1. non-crystalline In–Ga–Zn oxide with [In]:[Ga]:[Zn] = 3:1:1, O atom (neighbours In at 2.08 Å (which has 5 O), In at 2.20 Å (6 O), In at 2.22 Å (5 O), In at 2.34 Å (5 O); 2.47 Å from the defect) at an O vacancy (charge +2; the missing O was bonded to 3 In and 1 Zn; nearest metals In at 2.2 Å, In at 2.4 Å, Zn at 2.7 Å, In at 2.7 Å and Zn at 2.9 Å): r2SCAN with half a core hole (remark: such values missed their lab check; a learned potential made the glass) O K-edge absorption onset shift relative to the same atom without the defect -0.33 eV, E<sub>centroid</sub>(with defect) − E<sub>centroid</sub>(without defect) for the same atom's O K-edge absorption -0.07 eV
2. gas-phase oxygen atom transfer reaction RuCl2(CO)2 + N2O → RuOCl2(CO)2 + N2: ωB97M-V//ωB97X-D3(BJ) (remark: this method missed its lab check on transition metals' reaction enthalpies; spin-contaminated; a ground state's spin is unsure) heat of reaction ΔH at 298 K -83.1 kJ/mol, ΔG<sub>r</sub> at 1 bar and 100 °C -84.0 kJ/mol, ΔG<sub>r</sub> at 1 bar and 200 °C -84.5 kJ/mol, ΔG<sub>r</sub> at 1 bar and 300 °C -85.2 kJ/mol, ΔG<sub>r</sub> at 1 bar and 400 °C -85.9 kJ/mol
3. zinc-blende AlP (space group F-43m), Pd on Al's site: DD-RSH-CAM FWHM at room temperature of the luminescence from electron capture by a centre of charge 0 0.30 eV
4. outward diffusion of F at the Ni/Si-terminated NiSi(111) surface, axes b < a < c, the most weakly bound atom of an adsorbed layer of 5.2 F atoms/nm² (4 per cell), with the others left on the surface, from its most stable site up to 2.15 Å deep to that on the surface: rev-vdW-DF2 (remark: not checked against measurements; metastable, as a structure with another adatom moved lies lower; a whole plane shifted sideways, so it may depend on the slab's size; the saddle leads to a state with another adatom moved) energy barrier for the entire pathway, neglecting zero-point vibrational energy 0.20 eV, ΔE<sub>ZPE</sub> (transition state minus initial state) -0.01 eV